Calculations on an In atom (neighbours O at 2.06, 2.13, 2.20, 2.26, 2.30 and 2.32 Å; nearest metal Ga at 3.06 Å) in low-density a-InGaZnO₄ (ρ = 5.24 g/cm³) (quenched, defect-free, sample ID 3) with HSE06 ΔSCF on r2SCAN geometries (remark: not checked against measurements; a learned potential made the glass) yield an EB(In 3d) − ⟨EB(In 3d, defect-free film)⟩ of -0.54 eV.